Simulation summary

neutral Xe atom interacting with a neutral Ba atom in vacuum, lowest electronic state found, unrestricted calculation by scalar-relativistic ωB97M-V (remark: unlike r2SCAN's) -> net number of unpaired spins (0.35 Å apart) 0.00
neutral V atom interacting with a neutral Ta atom in vacuum, lowest electronic state found, unrestricted calculation by scalar-relativistic MP2 (remark: unlike r2SCAN's) -> net number of unpaired spins (1.6 Å apart) 0.00